Simulation summary

| formula | system | functional | remark | result |
|---|---|---|---|---|
| a-Ga-Zn-O (cation ratio Ga:Zn = 1:5) | O atom (bonded to 1 Ga and 3 Zn at 1.89 to 2.10 Å), sample 7, generated by quenching, no defect introduced | r2SCAN with semicore states | such values missed their lab check; a learned potential made the glass | ¹⁷O quadrupolar coupling constant C_Q -1.65 MHz |
| amorphous In-Ga-Zn-O (In:Ga:Zn = 1:4:1) | O atom (bonded to 3 Ga; 2.56 Å from the defect) at an O vacancy (charge +2; the missing O was bonded to 2 Ga and 1 Zn; nearest metals Ga at 2.1 Å, Ga at 2.4 Å, Ga at 2.8 Å, Ga at 3.0 Å and Zn at 3.2 Å) | r2SCAN | such values missed their lab check; a learned potential made the glass | ¹⁷O quadrupolar coupling constant C_Q 6.32 MHz; electric-field-gradient (EFG) asymmetry η 0.36 |
| InGaZnO<sub>4</sub> in the amorphous state | O atom (bonded to 2 In, 1 Ga and 1 Zn; 2.65 Å from the defect) at an O vacancy holding one H (charge -1; as H on metal; the missing O was bonded to 1 Ga and 3 Zn; nearest metals Zn at 1.6 Å, Zn at 1.8 Å, Ga at 1.9 Å, Zn at 2.0 Å and In at 3.4 Å) | r2SCAN | such values missed their lab check; a learned potential made the glass; metals trap two of the electrons, and in HSE06 such forms are almost never as stable as charge +1 | ¹⁷O quadrupolar coupling constant C_Q 1.72 MHz; electric-field-gradient (EFG) asymmetry η 0.42 |
| amorphous In-Ga-Zn-O (In:Ga:Zn = 5:1:6) | O atom (bonded to 3 In and 1 Zn; 2.59 Å from the defect) at an O vacancy with one H 2.0 Å away (charge -1; as H on metal; the missing O was bonded to 1 In, 1 Ga and 1 Zn; the metals nearest to the vacant site are Zn at 1.6 Å, Ga at 1.7 Å, In at 2.3 Å, Zn at 3.4 Å and In at 3.4 Å) | LAK on r2SCAN geometries | such values missed their lab check; a learned potential made the glass; it may ionize in a larger cell; metals trap two of the electrons, and in HSE06 such forms are almost never as stable as charge +1 | ¹⁷O quadrupolar coupling constant C_Q -2.89 MHz |
| amorphous In-Ga-Zn-O (In:Ga:Zn = 3:1:1) | O atom (bonded to 3 In; to 4 In without the defect; 3.31 Å from the defect) at an O vacancy with one H 2.7 Å away (charge -1; as H on metal; the missing O was bonded to 4 In; the metals nearest to the vacant site are In at 1.9 Å, In at 2.3 Å, In at 2.6 Å, In at 2.7 Å and In at 2.8 Å) | HSE06 on r2SCAN geometries | such values missed their lab check; a learned potential made the glass; it may ionize in a larger cell; metals trap two of the electrons, and in HSE06 such forms are almost never as stable as charge +1 | ¹⁷O quadrupolar coupling constant C_Q 4.34 MHz |
| a-In-Ga-O (cation ratio In:Ga = 1:2) | O atom (bonded to 1 In and 2 Ga; 3.51 Å from the defect) (the lower in coupling of 2 such) at an O vacancy (charge +2; the missing O was bonded to 2 In and 1 Ga; nearest metals In at 1.6 Å, Ga at 2.6 Å, In at 2.6 Å, Ga at 3.1 Å and Ga at 3.6 Å) | r2SCAN | such values missed their lab check; a learned potential made the glass; includes a lasting rearrangement of the glass | ¹⁷O quadrupolar coupling constant C_Q 4.44 MHz; electric-field-gradient (EFG) asymmetry η 0.24 |
| amorphous In-Ga-Zn oxide (In:Ga:Zn = 5:1:3) | O atom (bonded to 3 In and 1 Zn; 3.17 Å from the defect) at interstitial H (charge -1; as a hydroxyl; nearest metals Zn at 2.6 Å, In at 2.6 Å, Ga at 2.6 Å, Zn at 2.6 Å and Ga at 2.7 Å) | r2SCAN | such values missed their lab check; a learned potential made the glass; it may ionize in a larger cell; metals trap two of the electrons, and in HSE06 such forms are almost never as stable as charge +1; includes a lasting rearrangement of the glass | ¹⁷O quadrupolar coupling constant C_Q 2.28 MHz; electric-field-gradient (EFG) asymmetry η 0.53 |
| amorphous In-Ga-Zn-O (In:Ga:Zn = 1:3:6) | O atom (bonded to 2 In and 2 Zn; 2.88 Å from the defect) at an O vacancy holding two H (charge 0; as two H on metals; the missing O was bonded to 3 In and 1 Zn; nearest metals Zn at 2.3 Å, In at 2.3 Å, In at 2.4 Å, In at 2.5 Å and In at 3.0 Å) | r2SCAN | such values missed their lab check; a learned potential made the glass; the sign means little, as η is near 1 | ¹⁷O quadrupolar coupling constant C_Q -1.96 MHz; electric-field-gradient (EFG) asymmetry η 0.90 |
| amorphous In-Ga oxide (In:Ga = 1:5) | O atom (bonded to 1 In and 3 Ga at 1.84 to 2.25 Å), defect-free, quenched sample 4 | r2SCAN with semicore states | such values missed their lab check; a learned potential made the glass | ¹⁷O quadrupolar coupling constant C_Q 2.16 MHz |
| a-In-Zn-O (cation ratio In:Zn = 1:3) | O atom (bonded to 3 In and 1 Zn; 3.24 Å from the defect) at an O vacancy (charge +2; the missing O was bonded to 1 In and 3 Zn; nearest metals Zn at 2.2 Å, Zn at 2.4 Å, Zn at 2.4 Å, In at 2.6 Å and Zn at 3.1 Å) | r2SCAN | such values missed their lab check; a learned potential made the glass | ¹⁷O quadrupolar coupling constant C_Q -2.04 MHz; electric-field-gradient (EFG) asymmetry η 0.84 |
| Ga<sub>2</sub>O<sub>3</sub> in the amorphous state | O atom (neighbours Ga at 1.80 Å (which has 4 O), Ga at 1.84 Å (4 O), Ga at 2.10 Å (5 O); 2.5 Å from the defect) at an O vacancy (charge 0; the missing O was bonded to 4 Ga; nearest metals Ga at 1.2 Å, Ga at 1.7 Å, Ga at 2.2 Å, Ga at 2.5 Å and Ga at 3.5 Å) | HSE06 on r2SCAN geometries | such values missed their lab check; a learned potential made the glass | ¹⁷O quadrupolar coupling constant C_Q -5.91 MHz; electric-field-gradient (EFG) asymmetry η 0.81 |
| amorphous In-Ga-Zn-O (In:Ga:Zn = 1:2:1) | O atom (bonded to 2 Ga and 1 Zn; 3.68 Å from the defect) at an O vacancy (charge 0; the missing O was bonded to 1 In, 1 Ga and 1 Zn; nearest metals Ga at 1.6 Å, Zn at 1.8 Å, In at 2.5 Å, Zn at 3.2 Å and Ga at 3.3 Å) | r2SCAN | such values missed their lab check; a learned potential made the glass | ¹⁷O quadrupolar coupling constant C_Q 5.68 MHz; electric-field-gradient (EFG) asymmetry η 0.28 |